{"compound": "CoCuGeSi", "space_group": "Pm", "system": "+1.6% uniaxial strain along [010]", "method": "DFT (PBEsol)", "DOS within ~0.2 eV of E_F [states/eV per atom]": 0.349, "E_strain [meV per atom]": 1.146, "axial stress under uniaxial loading (tensile positive) [GPa]": 1.431}